PBE+SOC predicts that a freestanding sheet of germanium selenide has an ionization energy of 4.51 eV.